Simulation summary

crystal; symmetry; case; method; result
tetragonal Ta₂NbRu₂Cu; P4mm, #99; (110) surface, t_film = 8.5 Å; HSE12s; calculated energy gap 0.00 eV
orthorhombic ThPt₂Si₂; Fmmm, #69; -; DFT-PBEsol; calculated energy gap 0.00 eV
hexagonal Mg₁₄CuAl; P6̄m2, #187; neutral Al-on-Mg antisite defect (Al_{Mg}) (next to 12 Mg), 48-atom cell, μ_i = μ_i(pure element); DFT-PBEsol; energy of formation -0.07 eV
hexagonal In₂AlAs₃; P6₃mc, #186; (101̄0) surface, t_film = 3.6 Å; HLE17; ionisation energy 6.25 eV